1. platinum dialuminide (space group No. 225), vacancies created by randomly removing Pt atoms, c = 5.8/100 per lattice site, or 17% relative to Pt sites only: r2SCAN on PBEsol geometries estimated relative weight of Al states in the Fermi-level PDOS 34 %, estimated relative weight of Pt states in the Fermi-level PDOS 66 %
2. calcium disilicide (space group No. 166), disorder due to antisite defects, LRO parameter 0.75, ordered = 1, random = 0: r2SCAN on PBEsol geometries (remark: the lattice partly rebuilt itself on relaxing) estimated relative weight of Ca states in the Fermi-level PDOS 42 %, estimated relative weight of Si states in the Fermi-level PDOS 58 %
3. iridium (space group No. 225), randomly distributed Ag_Ir substitutional defects, defect-to-lattice-site ratio 5.8:100: r2SCAN on PBEsol geometries estimated relative weight of Ir states in the Fermi-level PDOS 98 %, estimated relative weight of Ag states in the Fermi-level PDOS 2 %
4. molybdenum (space group No. 229), randomly distributed As_Mo substitutional defects, defect-to-lattice-site ratio 3.0:100: r2SCAN on PBEsol geometries estimated relative weight of Mo states in the Fermi-level PDOS 99 %, estimated relative weight of As states in the Fermi-level PDOS 1 %
5. copper (space group No. 225), randomly distributed F_Cu substitutional defects, defect-to-lattice-site ratio 2.9:100: r2SCAN on PBEsol geometries (remark: many defects may have changed form on relaxing) estimated relative weight of Cu states in the Fermi-level PDOS 99 %, estimated relative weight of F states in the Fermi-level PDOS 1 %
6. Al3Zr (space group I4/mmm), randomly placed Cl atoms on Zr sites, D023 structure, 5.8 per 100 lattice sites, or 23% of the Zr sites: r2SCAN on PBEsol geometries (remark: many defects may have changed form on relaxing) estimated relative weight of Zr states in the Fermi-level PDOS 61 %, estimated relative weight of Al states in the Fermi-level PDOS 35 %, estimated relative weight of Cl states in the Fermi-level PDOS 4 %
7. AuAl2 (space group Fm-3m), antisite disorder, long-range order parameter 0.00, where 1 is ordered and 0 random: r2SCAN on PBEsol geometries (remark: the lattice partly rebuilt itself on relaxing; a cell changed shape, which a film might not allow; not fully relaxed) estimated relative weight of Al states in the Fermi-level PDOS 42 %, estimated relative weight of Au states in the Fermi-level PDOS 58 %
8. titanium nitride (space group No. 225), randomly distributed Mo_Ti substitutional defects, c = 12.0/100 per lattice site, or 24% relative to Ti sites only: r2SCAN on PBEsol geometries estimated relative weight of Ti states in the Fermi-level PDOS 66 %, estimated relative weight of N states in the Fermi-level PDOS 11 %, estimated relative weight of Mo states in the Fermi-level PDOS 23 %